First-principles data

Q: What does r2SCAN+rVV10 give for ScCuIn2 (space group I4/mmm)?
A: The formation energy is -0.39 eV per atom.

Task: estimate the r2SCAN+rVV10 result for In16Ge15OsTe48 (space group P31m).
Answer: formation energy -0.24 eV per atom

Q: What does r²SCAN give for hexagonal Rh3YB2 (space group P6/mmm, #191)?
A: The formation energy is -0.77 eV per atom.

Q: What does r2SCAN+rVV10 give for BaPtGaSn2 (space group I4mm)?
A: The formation energy is -0.77 eV per atom.